First-principles data

* 3C-SiC (F-43m) with Tl on 1.56% of the C sites (7.6×10²⁰ cm⁻³), periodic array of neutral dopants, at the undoped r2SCAN lattice, no spin-orbit coupling: r2SCAN (remark: not checked against measurements; its carriers are neither clearly free nor bound) computed average energy of the spin-minority Tl p gap state, referenced to the valence-band maximum 1.69 eV, computed minority-spin Tl p in-gap band minimum relative to the VBM 1.33 eV, computed top of the minority-spin-channel Tl p defect band in the gap, referenced to the VBM 1.96 eV, filling fraction of the minority-spin Tl p state in the bandgap 66 %, localisation on Tl of the minority-spin Tl p defect level in the gap 30 %